{"compound": "ordered AlP0.2As0.2Sb0.6", "space_group": "Imm2", "system": "P = 1 GPa", "method": "DFT-r2SCAN", "maximum first-shell As–neighbour separation r_max [Å]": 2.490, "volume change [%]": -1.487}
{"compound": "ordered Sn0.875Ge0.125AsSe", "space_group": "P2", "system": "P = 1 GPa", "method": "r2SCAN+D3(BJ)", "maximum first-shell As–neighbour separation r_max [Å]": 2.648, "volume change [%]": -4.168}
{"compound": "GaAl3Sb3As", "space_group": "Pmm2", "system": "+1.5% biaxial strain in the (100) plane", "method": "DFT-HSE06", "maximum first-shell As–neighbour separation r_max [Å]": 2.548, "lattice strain perpendicular to the (100) planes [%]": -0.810}
{"compound": "Sr3Al2As3P", "space_group": "C2", "system": "+2.4% axial strain in the [100] direction", "method": "DFT-HSE06", "maximum first-shell As–neighbour separation r_max [Å]": 2.532, "average transverse strain [%]": -0.533}
{"compound": "Rb3BAs2", "space_group": "C2/c", "system": "P = 4.5 GPa", "method": "DFT-HSE06", "maximum first-shell As–neighbour separation r_max [Å]": 1.845, "volume change [%]": -17.09}
{"compound": "marcasite-type ruthenium diarsenide", "method": "DFT-r2SCAN", "maximum first-shell As–neighbour separation r_max [Å]": 2.488}
{"compound": "Cs2AuAs", "space_group": "Cmcm", "system": "at 2 GPa", "method": "DFT-r2SCAN", "maximum first-shell As–neighbour separation r_max [Å]": 2.493, "volume change [%]": -8.839}
{"compound": "orthorhombic zinc monoarsenide", "system": "P = 8 GPa", "method": "DFT-r2SCAN", "maximum first-shell As–neighbour separation r_max [Å]": 2.593, "volume change [%]": -8.563}